MoCr7 (I4/mmm) by SCAN -> electronic density of states near the Fermi level (within about 0.2 eV) 0.611 states/eV per atom
Ba2SH2 (P-3m1) by HSE -> calculated bandgap 3.01 eV
Au<sub>4</sub>Zn<sub>2</sub>Al (I4/mmm, no. 139) by r²SCAN -> volume 17.1 Å³ per atom
Sb<sub>4</sub>Se<sub>3</sub> (R-3m, no. 166), +2% [1-100] uniaxial strain, lateral dimensions fixed by LDA -> calculated bandgap 0.00 eV
Pb<sub>2</sub>SO (Pmc2<sub>1</sub>, no. 26) by rVV10 -> calculated bandgap 0.79 eV
Ti3NbC2N2 (Pmm2) by GGA-PBEsol -> E<sub>form</sub> -0.85 eV per atom
CsRbHOI (Cm, no. 8) by GGA-PBEsol -> volume 31.4 Å³ per atom
Cs<sub>2</sub>Ba<sub>2</sub>AsSb (P4mm, no. 99), 1 GPa by GGA-PBEsol -> volume 43.8 Å³ per atom
ordered Zr<sub>0.5</sub>Ti<sub>1.5</sub>N (Imma, no. 74) by r²SCAN -> calculated bandgap 0.00 eV
IrGaGe (F-43m, no. 216) by HISS -> calculated bandgap 0.00 eV
Rh3Pt (I4/mmm) by WC -> calculated bandgap 0.00 eV
LiAg<sub>2</sub>Cu<sub>2</sub> (Cmcm, no. 63) by PET-MAD-S 1.6 (machine-learned potential) -> volume 14.3 Å³ per atom
Hg<sub>2</sub>Zn<sub>3</sub>S<sub>2</sub>Se<sub>3</sub> (R3m, no. 160) by GGA-PBEsol -> E<sub>form</sub> -0.48 eV per atom
VPb<sub>2</sub>Br<sub>6</sub> (C2/m, no. 12), in the unit cell of VPb<sub>2</sub>I<sub>6</sub> by rVV10 -> wavenumber of the lowest-lying optical phonon at the Brillouin zone centre (negative if imaginary) 13.95 cm⁻¹
AlB<sub>2</sub>P<sub>2</sub>As (I-4m2, no. 119), +2% (001) biaxial strain by r2SCAN-L -> calculated bandgap 0.90 eV
YCuSe<sub>2</sub> (R-3m, no. 166) by PET-MAD-S 1.6 (machine-learned potential) -> E<sub>form</sub> -1.30 eV per atom